Computed values

OFR2 run on Pd3NiSe8 (C2/m, no. 12) finished: DOS near EF (about ±0.4 eV) = 0.410 states/eV per atom
r2SCANh run on MgCdZnS3 (Cm, no. 8), neutral S monovacancy (next to 2 Cd, 1 Mg and 1 Zn), 36-atom supercell finished: calculated largest energy gap near the Fermi level = 2.964 eV, calculated energy gap between occupied and unoccupied states = 2.964 eV
DFT (PBEsol) run on Sc3Zr (P-6m2), (11-20) surface, 8.1 Å film finished: specific surface energy = 1.43 J m⁻²
r2SCAN meta-GGA run on SnGeO3 (P2_1/c, no. 14), 2D form, 1L nanosheet (remark: doubtful: it includes the strain energy of another functional's geometry) finished: formation energy = -1.58 eV/atom
HSEsol run on Zr2SSe3 (Pmn21), sheet, 1 layer finished: conduction band minimum below the vacuum level = 5.11 eV
HSE06 hybrid DFT run on Ta4Ga2N (Pbam, no. 55) finished: DOS near EF (about ±0.4 eV) = 0.289 states/eV per atom
r2SCAN+D3(BJ)-ATM run on TiSn4S5Se5, 2D form (remark: doubtful) finished: VBM depth below vacuum = 6.22 eV
HSE06 hybrid DFT run on SrLaCuSe3 (P2_1/m, no. 11), (010) surface, 8.2 Å thick film finished: specific surface energy = 0.64 J m⁻²
DFT (PBEsol) run on beta-PdCu, Pb-for-Pd substitution, substituted fraction x = 1/16 (remark: doubtful) finished: DOS near EF (about ±0.4 eV) = 0.637 states/eV per atom
DFT (PBEsol) run on MgScRhPt (F-43m, no. 216), (110) surface, 4.5 Å thick film finished: specific surface energy = 1.53 J m⁻²
r2SCAN meta-GGA run on Nb6Mo5Ru (Immm, no. 71) finished: DOS near EF (about ±0.4 eV) = 0.579 states/eV per atom
SCAN+rVV10 run on D022 NbAl3 (I4/mmm) finished: DOS near EF (about ±0.4 eV) = 0.162 states/eV per atom
r2SCAN meta-GGA run on Ta2O5 (Cmmm), Mo substituting for Ta, 12.5% Mo (remark: doubtful) finished: largest single-site spin moment (m_max) = 0.508 μ_B
r2SCAN meta-GGA run on Mg2GeO4 (Fd-3m, no. 227), Br-for-O substitution, substituted fraction x = 1/32 finished: calculated largest energy gap near the Fermi level = 2.315 eV, calculated energy gap between occupied and unoccupied states = 0.680 eV [measured: Mg2GeO4 (spinel, Fd-3m): optical gap = 5.1 eV (film, spectroscopic ellipsometry)]
HSE06 hybrid DFT run on Pt5GaBi (P4/mmm, no. 123), Sn-for-Bi substitution, substituted fraction x = 1/4 finished: DOS near EF (about ±0.4 eV) = 0.252 states/eV per atom
DFT (PBEsol) run on ZnAl2Se2S2 (P-42m) finished: elastic modulus C33 = 72.69 GPa, elastic modulus C44 = 38.12 GPa, highest zone-center phonon frequency of the computed cell = 474.1 cm^-1, Poisson's ratio (Voigt–Reuss–Hill average) = 0.264, vL (polycrystal) = 4.955 km/s, polycrystalline transverse sound velocity = 2.808 km/s